{"compound": "HfZrO4", "space_group": "Pc", "system": "Sc on Hf's site next to Si on Hf's site, polar orthorhombic phase, Hf and Zr in alternate (001) planes, charge 0, spin 1/2, about C1 symmetry, nucleus: O with 1 Si at 1.88 Å, 1 Hf at 2.10 Å and 1 Zr at 2.24 Å, 2.21 Å from the atom with the most spin", "method": "DFT-HSE06", "remark": "a lower, rearranged state exists", "¹⁷O Fermi contact term [MHz]": -54.2, "¹⁷O anisotropic hfi parameter (A∥ − a)/2 [MHz]": -41.5, "¹⁷O quadrupole coupling constant [MHz]": -3.15, "nuclear quadrupole coupling asymmetry η": 0.56, "integrated spin magnetization in the atom's Voronoi volume [electrons]": 0.244, "l = 0 projected spin population in the atom's PAW sphere [electrons]": 0.008}
{"compound": "monoclinic HfO2", "space_group": "P21/c", "system": "Nb on Hf's site next to a vacancy of O, charge +2, spin 1/2, on the O site with 3 Hf at a mean 2.08 Å, about C1 symmetry, nucleus: O with 3 Hf at 2.17 to 2.24 Å and 1 Nb at 2.18 Å, 2.18 Å from the atom with the most spin", "method": "DD-PBE0 on HSE06 geometries", "¹⁷O Fermi contact term [MHz]": -6.75, "¹⁷O anisotropic hfi parameter (A∥ − a)/2 [MHz]": -2.29, "¹⁷O quadrupole coupling constant [MHz]": 0.57, "integrated spin magnetization in the atom's Voronoi volume [electrons]": 0.018}
{"compound": "zircon-type hafnium silicate", "system": "Y–Y complex (Y_Hf–Y_Hf), charge 0, spin 1, about C2h symmetry, nucleus: O with 1 Si at 1.68 Å and 2 Y at 2.35 to 2.45 Å, with the most spin, mean of 2 alike", "method": "PBEsol on HSE06 geometries", "¹⁷O Fermi contact term [MHz]": -7.90, "¹⁷O anisotropic hfi parameter (A∥ − a)/2 [MHz]": -34.0, "¹⁷O quadrupole coupling constant [MHz]": -6.64, "integrated spin magnetization in the atom's Voronoi volume [electrons]": 0.462}
{"compound": "monoclinic zirconia", "system": "Si–Nb complex (Si_Zr–Nb_Zr), charge 0, spin 1/2, about C1 symmetry, nucleus: O with 3 Zr at 2.13 to 2.21 Å and 1 Nb at 2.24 Å, 2.24 Å from the atom with the most spin", "method": "DD-PBE0 on HSE06 geometries", "¹⁷O Fermi contact term [MHz]": 2.02, "¹⁷O anisotropic hfi parameter (A∥ − a)/2 [MHz]": -2.31, "¹⁷O quadrupole coupling constant [MHz]": -1.38, "integrated spin magnetization in the atom's Voronoi volume [electrons]": 0.028}